At the rev-vdW-DF2 level, surface decomposition of CH2N* to CH2* + N* on the Si termination of tetragonal-phase WSi2(112) (remark: the surface itself rearranges) shows a C-N bond length in the transition state (breaking bond) of 1.79 angstrom, a magnitude of the imaginary frequency at the transition state in the rigid-slab approximation of 580 cm-1, a Q_ads^TS (Bader, net) of -2.07 e and a zero-point energy correction to the forward activation energy of -0.07 eV. At the rev-vdW-DF2 level, the reaction CH2NCH* → CH2N* + CH* on Mo/Si-terminated tetragonal MoSi2(110) shows a C-N bond length in the transition state (breaking bond) of 2.16 angstrom, a magnitude of the imaginary frequency at the transition state in the rigid-slab approximation of 254 cm-1, a Q_ads^TS (Bader, net) of -2.16 e and a zero-point energy correction to the forward activation energy of -0.09 eV. At the rev-vdW-DF2 level, the reaction CH3NH* → CH3* + NH* on Si-terminated IrSi(011) (axes b < a < c) shows a C-N bond length in the transition state (breaking bond) of 2.13 angstrom, a magnitude of the imaginary frequency at the transition state in the rigid-slab approximation of 572 cm-1, a Q_ads^TS (Bader, net) of -0.83 e and a zero-point energy correction to the forward activation energy of -0.13 eV. At the rev-vdW-DF2 level, the CH3NH2* fragmentation step giving CH3* + NH2* on an Mo(111) slab shows a C-N bond length in the transition state (breaking bond) of 1.92 angstrom, a magnitude of the imaginary frequency at the transition state in the rigid-slab approximation of 636 cm-1, a Q_ads^TS (Bader, net) of -0.25 e and a zero-point energy correction to the forward activation energy of -0.16 eV. According to rev-vdW-DF2, CNH(a) → NH(a) + C(a), Mo3Si(110), Si termination has a C-N bond length in the transition state (breaking bond) of 1.94 angstrom, a magnitude of the imaginary frequency at the transition state in the rigid-slab approximation of 528 cm-1, a Q_ads^TS (Bader, net) of -2.28 e and a zero-point energy correction to the forward activation energy of -0.01 eV. At the rev-vdW-DF2 level, the surface reaction CH3N_ads → CH3_ads + N_ads on single-crystal Rh(111) shows a C-N bond length in the transition state (breaking bond) of 1.93 angstrom, a magnitude of the imaginary frequency at the transition state in the rigid-slab approximation of 523 cm-1, a Q_ads^TS (Bader, net) of -0.52 e and a zero-point energy correction to the forward activation energy of -0.10 eV. According to rev-vdW-DF2, the CH2N* → CH2* + N* step on ruthenium/silicon-terminated CsCl-type RuSi(110) has a C-N bond length in the transition state (breaking bond) of 1.94 angstrom, a magnitude of the imaginary frequency at the transition state in the rigid-slab approximation of 499 cm-1, a Q_ads^TS (Bader, net) of -1.75 e and a zero-point energy correction to the forward activation energy of -0.10 eV. According to rev-vdW-DF2, the reaction CN* → C* + N* on Mo/N-terminated β-Mo2N(001) (remark: a lower path, on which other bonds change too, may exist) has a C-N bond length in the transition state (breaking bond) of 1.86 angstrom, a magnitude of the imaginary frequency at the transition state in the rigid-slab approximation of 488 cm-1, a Q_ads^TS (Bader, net) of -1.70 e and a zero-point energy correction to the forward activation energy of -0.05 eV. At the rev-vdW-DF2 level, CH2NH2(ads) → CH2(ads) + NH2(ads) on mixed-terminated (Al/Rh) RhAl(110) shows a C-N bond length in the transition state (breaking bond) of 2.42 angstrom, a magnitude of the imaginary frequency at the transition state in the rigid-slab approximation of 240 cm-1, a Q_ads^TS (Bader, net) of -0.72 e and a zero-point energy correction to the forward activation energy of -0.15 eV. According to rev-vdW-DF2, the dissociation of adsorbed CH3NCH into adsorbed CH3N and CH on the Si-terminated CoSi2(111) surface precovered with 13.5 silicon atoms per nm² (1.12 nm² cell) (remark: the surface itself rearranges) has a C-N bond length in the transition state (breaking bond) of 2.09 angstrom, a magnitude of the imaginary frequency at the transition state in the rigid-slab approximation of 444 cm-1, a Q_ads^TS (Bader, net) of -2.38 e and a zero-point energy correction to the forward activation energy of -0.06 eV. According to rev-vdW-DF2, the reaction CNH2* → NH2* + C* on Al-terminated Al3Ti(110) has a C-N bond length in the transition state (breaking bond) of 2.15 angstrom, a magnitude of the imaginary frequency at the transition state in the rigid-slab approximation of 322 cm-1, a Q_ads^TS (Bader, net) of -2.58 e and a zero-point energy correction to the forward activation energy of -0.08 eV. At the rev-vdW-DF2 level, cleavage of nitrogen from surface-bound CH3C(CH2)N, with CH3CCH2 and N both staying adsorbed, on θ-CuAl2(001) terminated by aluminum shows a C-N bond length in the transition state (breaking bond) of 2.35 angstrom, a magnitude of the imaginary frequency at the transition state in the rigid-slab approximation of 116 cm-1, a Q_ads^TS (Bader, net) of -3.08 e and a zero-point energy correction to the forward activation energy of -0.09 eV. According to rev-vdW-DF2, the reaction CNH* → NH* + C* on Ni/Si-terminated NiSi(111) has a C-N bond length in the transition state (breaking bond) of 1.92 angstrom, a magnitude of the imaginary frequency at the transition state in the rigid-slab approximation of 415 cm-1, a Q_ads^TS (Bader, net) of -2.67 e and a zero-point energy correction to the forward activation energy of -0.05 eV. According to rev-vdW-DF2, HCN* → CH* + N* on Ir(111) already carrying 3.9 × 10¹⁴ C adatoms/cm² (1.03 nm² cell) (remark: the barrier may be too high, as the path starts above the reactants' lowest state; the layer rearranges into a higher form than its reference, and a lower one may exist; the search may have missed a lower arrangement of the layer) has a C-N bond length in the transition state (breaking bond) of 1.73 angstrom, a magnitude of the imaginary frequency at the transition state in the rigid-slab approximation of 487 cm-1, a Q_ads^TS (Bader, net) of -0.75 e and a zero-point energy correction to the forward activation energy of -0.06 eV. At the rev-vdW-DF2 level, the CHNH2* → NH2* + CH* step on the Ni-terminated (100) facet of δ-Ni2Si, indexed with b < a < c shows a C-N bond length in the transition state (breaking bond) of 2.07 angstrom, a magnitude of the imaginary frequency at the transition state in the rigid-slab approximation of 256 cm-1, a Q_ads^TS (Bader, net) of -0.93 e and a zero-point energy correction to the forward activation energy of -0.12 eV. According to rev-vdW-DF2, HCN* → CH* + N* on the Si/Ti-terminated C54-TiSi2(131) surface (lattice parameters a < b < c) has a C-N bond length in the transition state (breaking bond) of 1.90 angstrom, a magnitude of the imaginary frequency at the transition state in the rigid-slab approximation of 441 cm-1, a Q_ads^TS (Bader, net) of -2.71 e and a zero-point energy correction to the forward activation energy of -0.06 eV. At the rev-vdW-DF2 level, CNH(a) → NH(a) + C(a), Mo5Si3(110), Si termination shows a C-N bond length in the transition state (breaking bond) of 1.71 angstrom, a magnitude of the imaginary frequency at the transition state in the rigid-slab approximation of 361 cm-1, a Q_ads^TS (Bader, net) of -1.76 e and a zero-point energy correction to the forward activation energy of -0.04 eV. At the rev-vdW-DF2 level, the CH3NC(CH3)(O)NCH3* fragmentation step giving CH3NC(CH3)O* + CH3N* on an Ru(10-15) slab shows a C-N bond length in the transition state (breaking bond) of 1.93 angstrom, a magnitude of the imaginary frequency at the transition state in the rigid-slab approximation of 367 cm-1, a Q_ads^TS (Bader, net) of -1.06 e and a zero-point energy correction to the forward activation energy of -0.07 eV. According to rev-vdW-DF2, the reaction CH2NH2* → CH2* + NH2* on Co/Si-terminated CoSi(100) has a C-N bond length in the transition state (breaking bond) of 2.28 angstrom, a magnitude of the imaginary frequency at the transition state in the rigid-slab approximation of 245 cm-1, a Q_ads^TS (Bader, net) of -0.72 e and a zero-point energy correction to the forward activation energy of -0.16 eV. According to rev-vdW-DF2, the reaction CNH2* → NH2* + C* on Si-terminated HfSi(210) (axes b < c < a) has a C-N bond length in the transition state (breaking bond) of 2.30 angstrom, a magnitude of the imaginary frequency at the transition state in the rigid-slab approximation of 234 cm-1, a Q_ads^TS (Bader, net) of -2.02 e and a zero-point energy correction to the forward activation energy of -0.14 eV. At the rev-vdW-DF2 level, the reaction CH3N(C)CHCH2N(CH2)CH2* → CH3N(C)CHCH2* + CH2NCH2* on Al/Co-terminated CoAl(110) shows a C-N bond length in the transition state (breaking bond) of 1.87 angstrom, a magnitude of the imaginary frequency at the transition state in the rigid-slab approximation of 450 cm-1, a Q_ads^TS (Bader, net) of -1.47 e and a zero-point energy correction to the forward activation energy of -0.07 eV. According to rev-vdW-DF2, *CHNH → *CH + *NH on the Si-terminated (10-12) facet of NbSi2 has a C-N bond length in the transition state (breaking bond) of 2.10 angstrom, a magnitude of the imaginary frequency at the transition state in the rigid-slab approximation of 460 cm-1, a Q_ads^TS (Bader, net) of -2.06 e and a zero-point energy correction to the forward activation energy of -0.10 eV. According to rev-vdW-DF2, the reaction CH3C(CH2)(CH3)NH2* → CH3C(CH2)CH3* + NH2* on Cu(111) has a C-N bond length in the transition state (breaking bond) of 2.39 angstrom, a magnitude of the imaginary frequency at the transition state in the rigid-slab approximation of 267 cm-1, a Q_ads^TS (Bader, net) of -0.32 e and a zero-point energy correction to the forward activation energy of -0.13 eV. At the rev-vdW-DF2 level, bond scission in adsorbed CH2N yielding CH2* + N* on the Hf/N termination of HfN(100) shows a C-N bond length in the transition state (breaking bond) of 2.30 angstrom, a magnitude of the imaginary frequency at the transition state in the rigid-slab approximation of 341 cm-1, a Q_ads^TS (Bader, net) of -1.82 e and a zero-point energy correction to the forward activation energy of -0.06 eV. At the rev-vdW-DF2 level, the reaction CH2NH2* → CH2* + NH2* on Si-terminated MnP-type RhSi(011) (axes b < a < c) shows a C-N bond length in the transition state (breaking bond) of 2.14 angstrom, a magnitude of the imaginary frequency at the transition state in the rigid-slab approximation of 401 cm-1, a Q_ads^TS (Bader, net) of -0.60 e and a zero-point energy correction to the forward activation energy of -0.11 eV. At the rev-vdW-DF2 level, CNH(a) → NH(a) + C(a), RuAl(100), Al termination shows a C-N bond length in the transition state (breaking bond) of 2.33 angstrom, a magnitude of the imaginary frequency at the transition state in the rigid-slab approximation of 246 cm-1, a Q_ads^TS (Bader, net) of -3.03 e and a zero-point energy correction to the forward activation energy of -0.06 eV. At the rev-vdW-DF2 level, the reaction HCN* → CH* + N* on Al/Ir-terminated IrAl(110) shows a C-N bond length in the transition state (breaking bond) of 2.05 angstrom, a magnitude of the imaginary frequency at the transition state in the rigid-slab approximation of 373 cm-1, a Q_ads^TS (Bader, net) of -1.78 e and a zero-point energy correction to the forward activation energy of -0.05 eV. At the rev-vdW-DF2 level, the reaction CH3N* → CH3* + N* on Si-terminated NiSi2(111) shows a C-N bond length in the transition state (breaking bond) of 2.20 angstrom, a magnitude of the imaginary frequency at the transition state in the rigid-slab approximation of 498 cm-1, a Q_ads^TS (Bader, net) of -1.51 e and a zero-point energy correction to the forward activation energy of -0.12 eV. At the rev-vdW-DF2 level, the CH3N(C)CH2CN(CH)CH3* fragmentation step giving CH3N(C)CH2C* + CH3NCH* on an Ni(111) slab shows a C-N bond length in the transition state (breaking bond) of 1.89 angstrom, a magnitude of the imaginary frequency at the transition state in the rigid-slab approximation of 351 cm-1, a Q_ads^TS (Bader, net) of -0.82 e and a zero-point energy correction to the forward activation energy of -0.05 eV.